Calculated properties

Calculations on SrIn2O4 [Pnma] with HSE06 yield a computed E_g^dir of 3.568 eV. Experiment gives it a band gap of 3.6 eV (tunnel structure).

With PBEsol+DMFT, we obtain for 1T-VSe2 (+2% uniaxial strain along [0001]) a computed E_g of 0.00 eV.